1. ordered CaGe$_{0.25}$Si$_{0.75}$N$_{2}$ in P$\bar{4}$: r2SCAN E$_{form}$ -1.27 eV/atom
2. B1 PbSe: r2SCAN mass density 8.06 g/cm3, energy relative to competing phases -370 meV/atom, cohesion energy 3.35 eV/atom; vs experiment: density = 8.1 g/cm³ (300 K), cohesive energy = 523 kJ/mol (heats of formation)
3. DyPdCuSi$_{2}$ in I$\bar{4}$m2: r2SCAN modulus of rigidity (G) 68 GPa, Young's modulus E 176 GPa
4. GdAuO3 in Pnma: r2SCAN maximum atomic magnetic moment μ$_{max}$ 6.88 Bohr magnetons, saturation magnetization 0.00 T, min(E$_{non}$-FM) − E$_{FM}$ -1 meV per magnetic atom
5. CuB6TeSe in Aea2: r2SCAN average volume per atom 13.9 Å^3/atom
6. Sc$_{2}$Cd$_{2}$O in Fd$\bar{3}$m: r2SCAN+rVV10 magnetic moment 0.00 μ_B/atom
7. zircon-type NbBO$_{4}$, gap: G0W0: r2SCAN with the gap of G₀W₀@r2SCAN, with independent particles largest principal refractive index in the long-wavelength limit 2.28, single-oscillator energy E$_{0}$ 8.8 eV
8. Ti$_{3}$V$_{2}$Sn$_{3}$ in P6$_{3}$/mcm: r2SCAN mass density 6.85 g/cm3, energy relative to competing phases 50 meV/atom, cohesion energy 4.44 eV/atom, electronic density of states at the Fermi level N(E$_{F}$) 0.49 per eV per atom
9. KLiZnSbP in P4/nmm: rev-vdW-DF2 magnetic moment 0.00 μ_B/atom
10. BaPb$_{4}$O$_{5}$ in P4/n: HSEsol theoretical bandgap energy 2.72 eV
11. Cu$_{4}$Zn$_{3}$Sn (211) in Im$\bar{3}$m: r2SCAN vacuum work function 4.49 eV
12. LiBiS2 in Cmcm: HSEsol E$_{form}$ -0.78 eV/atom
13. Li$_{2}$BaGa$_{2}$O$_{2}$N$_{2}$ in P4$_{2}$/m: HSE06 theoretical bandgap energy 3.75 eV
14. SrAs2O6 in P-31m: DD-r2SCANH with spin-orbit coupling theoretical bandgap energy 7.26 eV
15. Fe$_{2}$GeS$_{4}$ in I$\bar{4}$: r2SCANh maximum atomic magnetic moment μ$_{max}$ 3.35 Bohr magnetons, saturation magnetization 0.00 T, min(E$_{non}$-FM) − E$_{FM}$ -119 meV per magnetic atom; vs experiment: Fe2GeS4 (phase not stated): ordered moment = 3.98 μB (for Fe, 4.2 K, Fe I site)
16. La$_{2}$TiO$_{5}$ in P2$_{1}$/c: PBEsol E$_{form}$ -3.42 eV/atom